- SiO2/4H-SiC(11-20) stack, O atom (bonded to 3 Si at 1.82 to 1.84 Å; 0.3 Å from the defect's centre; 2.5 Å into the 4H-SiC from the interface) at a C vacancy (charge +1; spin moment 1 μB; 2.2 Å into the 4H-SiC from the interface) in a stack: PBEsol ΔSCF on HSE06 geometries (remark: atoms' shifts narrowly missed their lab check; one small model of the interface; atoms move off their sites; includes this model's interface dipole) initial-state part of the O 1s shift (relative to the mean line inside the amorphous SiO2 without the defect) 2.77 eV, final-state (screening) part of the O 1s shift (relative to the mean line inside the amorphous SiO2 without the defect) -1.70 eV
- Al2O3 on 4H-SiC(0001), O atom (bonded to 3 Al at 1.80 to 1.95 Å; 4.8 Å from the defect's centre; 4.0 Å into the amorphous Al2O3 from the interface at the C face (000-1) of 4H-SiC) at an O vacancy (charge -1; spin moment 1 μB; 1.8 Å into the amorphous Al2O3 from the interface at the C face (000-1) of 4H-SiC) in a stack: PBEsol ΔSCF on HSE06 geometries (remark: atoms' shifts narrowly missed their lab check; one small model of the interface) initial-state part of the O 1s shift (relative to the mean line inside the amorphous Al2O3 without the defect) 0.04 eV, final-state (screening) part of the O 1s shift (relative to the mean line inside the amorphous Al2O3 without the defect) -0.31 eV